Simulation summary

| Compound | Space group | Method | Theoretical min. direct gap [eV] | experiment |
|---|---|---|---|---|
| wurtzite-derived Zn2PN3 | - | r²SCAN | 3.85 | - |
| chalcopyrite AgGaSe2 | I-42d, #122 | HSE | 1.40 | band gap 1.8 eV (chalcopyrite, 298 K) |
| chalcopyrite CuGaSe2 | I-42d, #122 | HSE | 1.35 | band gap 1.68 eV (chalcopyrite) |